First-principles data

Crystal & Space group & Case & Method & Work function [eV] \\
\hline
Ba3Zn4Si2 & C2/m & (20-1) surface, ending in Zn over Zn & r²SCAN & 3.08 \\
CaZn$_{5}$ & P6/mmm & (0001) facet, CaZn$_{2}$ termination above 3 Zn & r²SCAN & 4.01 \\
β1-Cu$_{3}$Al & - & (111) facet, half a layer of Cu termination above Cu and Al & r²SCAN & 4.46 \\
La$_{3}$Cu$_{2}$Sn$_{2}$ & Immm & (011) facet, Cu termination above Cu & r²SCAN & 3.39 \\
V$_{2}$PdPt$_{3}$ & Pmm2 & (110) facet, V$_{2}$PdPt$_{3}$ termination above V$_{2}$PdPt$_{3}$ & r²SCAN & 4.90 \\
V$_{5}$Al$_{2}$C$_{3}$ & R$\bar{3}$m & (10$\bar{1}$1) facet, V termination above C, Al, V and V & r²SCAN & 3.68 \\
Zr$_{3}$Ta$_{3}$N & Fd$\bar{3}$m & (110) facet, half a layer of Ta termination above Zr$_{2}$Ta$_{3}$N & r²SCAN & 3.69 \\
Mo$_{2}$Cu$_{3}$Ga$_{8}$ & I$\bar{4}$3d & (110) facet, Ga termination above Mo & r²SCAN & 4.34 \\
SrCa$_{19}$ & P4/mmm & (100) facet, 10 Ca termination above SrCa$_{9}$ & r²SCAN & 2.77 \\